formula	case	method	remark	nuclear quadrupole coupling constant C_Q of ¹⁷O [MHz]
amorphous InGaZnO4	O atom (bonded to 2 In and 1 Ga; 3.03 Å from the defect) at interstitial H (charge -1; as H on metal; nearest metals Zn at 1.6 Å, Zn at 1.7 Å, Ga at 2.5 Å, Ga at 2.8 Å and In at 3.5 Å)	HSE06 on r2SCAN geometries	such values missed their lab check; a learned potential made the glass; usually not the lowest form at this charge; includes a lasting rearrangement of the glass	5.76